Formula, Space group, Theory, Result
Sr4NiCo2O9, C2/m, DFT-r2SCAN, density ρ 5.47 g/cm^3; signed distance to the hull of all other phases (positive above) 68 meV atom⁻¹; E_coh 5.06 eV atom⁻¹; D(EF) 0.16 per eV per atom
niobium indium carbide Nb4In2C3, P-3m1, "a learned potential, which relaxed it where DFT didn't", V (MLIP-relaxed) 14.33 Å³ per atom; formation energy after relaxation with a machine-learned potential only -0.562 eV atom⁻¹; energy above hull after MLIP-only relaxation 28 meV atom⁻¹
cesium potassium tin telluride CsKSnTe3, Cmcm, DFT-PBE, density ρ 3.84 g/cm^3; signed distance to the hull of all other phases (positive above) 32 meV atom⁻¹; E_coh 2.69 eV atom⁻¹
LiBC2O6, C222_1, DFT-r2SCAN, magnetic moment per atom 0.00 Bohr magnetons per atom